DFT results

rhombohedral PbBi2CdO6 [R3] by DFT (r2SCAN) -> Pb–O nearest-neighbor distance 2.14 Å, Cd–O nearest-neighbor distance 2.23 Å, Bi–O nearest-neighbor distance 2.24 Å
Ag3Zn7Al [P3m1] by DFT (r2SCAN) -> electric field gradient Vzz at Ag 5.98 ×10²¹ V/m², EFG asymmetry parameter η at the Ag site 0.80, electric field gradient Vzz at Al -1.05 ×10²¹ V/m², EFG asymmetry parameter η at the Al site 0.00, absolute value of the nuclear quadrupole coupling constant of aluminum 3.72 MHz, highest-frequency Al NQR line 1.12 MHz